BaLa₄Te₅ in #12 by r2SCAN+rVV10 → mean Bader basin volume V_Bader of Ba 27.9 Å³, mean Bader basin volume V_Bader of La 25.2 Å³, mean Bader basin volume V_Bader of Te 44.6 Å³
MgIn₂(BO₃)₂ in #2 by DFT-r2SCAN → mean Bader basin volume V_Bader of Mg 4.9 Å³, mean Bader basin volume V_Bader of In 17.0 Å³, mean Bader basin volume V_Bader of B 1.6 Å³, mean Bader basin volume V_Bader of O 14.9 Å³
MgPdCu2 in P4/mmm by DFT-r2SCAN → mean Bader basin volume V_Bader of Mg 5.2 Å³, mean Bader basin volume V_Bader of Pd 19.9 Å³, mean Bader basin volume V_Bader of Cu 14.6 Å³
NaCdAlCl₆ in #149 by r2SCAN+rVV10 → mean Bader basin volume V_Bader of Na 9.5 Å³, mean Bader basin volume V_Bader of Cd 15.7 Å³, mean Bader basin volume V_Bader of Al 4.2 Å³, mean Bader basin volume V_Bader of Cl 30.1 Å³
K₃La₃HfTe₈ in #166 by r2SCAN+rVV10 → mean Bader basin volume V_Bader of K 22.8 Å³, mean Bader basin volume V_Bader of La 23.8 Å³, mean Bader basin volume V_Bader of Hf 15.6 Å³, mean Bader basin volume V_Bader of Te 51.7 Å³
TaNb₁₄Sn in #123 by DFT-r2SCAN → mean Bader basin volume V_Bader of Ta 19.0 Å³, mean Bader basin volume V_Bader of Nb 17.9 Å³, mean Bader basin volume V_Bader of Sn 23.3 Å³
Cm2Sb in I4/mmm by r2SCAN+rVV10 → mean Bader volume per curium atom 25.4 Å³, mean Bader basin volume V_Bader of Sb 36.9 Å³
Ca₂Pt₄Sn₃ in #64 by DFT-r2SCAN → mean Bader basin volume V_Bader of Ca 13.5 Å³, mean Bader basin volume V_Bader of Pt 24.9 Å³, mean Bader basin volume V_Bader of Sn 19.4 Å³
MgSb₂S₄ in #12 by r2SCAN+rVV10 → mean Bader basin volume V_Bader of Mg 5.6 Å³, mean Bader basin volume V_Bader of Sb 24.0 Å³, mean Bader basin volume V_Bader of S 29.5 Å³
Cs2Cu2HgCl6 in C2/m by r2SCAN+rVV10 → mean Bader basin volume V_Bader of Cs 37.7 Å³, mean Bader basin volume V_Bader of Cu 14.4 Å³, mean Bader basin volume V_Bader of Hg 20.2 Å³, mean Bader basin volume V_Bader of Cl 29.9 Å³
La₆Rh₂IrTe₃ in #12 by r2SCAN+rVV10 → mean Bader basin volume V_Bader of La 23.1 Å³, mean Bader basin volume V_Bader of Rh 31.6 Å³, mean Bader basin volume V_Bader of Ir 33.2 Å³, mean Bader basin volume V_Bader of Te 41.1 Å³
Nb₂Te in #12 by DFT-r2SCAN → mean Bader basin volume V_Bader of Nb 17.5 Å³, mean Bader basin volume V_Bader of Te 27.8 Å³